Calculated properties

[BLYP] TiCu4Te2S2 (space group No. 42): electron effective mass = 0.90 mₑ